## single Ag atom adsorbed on the Cu(110) surface at a biaxial tensile strain of 1.5%
transition-state theory on RPBE with r²SCAN+rVV10's prefactor results
remark: not checked against measurements
single-path hopping rate in the second most favorable direction at 25 °C: 0.33 s⁻¹
single-path hopping rate in the second most favorable direction at 100 °C: 130 s⁻¹
single-path hopping rate in the second most favorable direction at 250 °C: 110000 s⁻¹
single-path hopping rate in the second most favorable direction at 400 °C: 4.9e+06 s⁻¹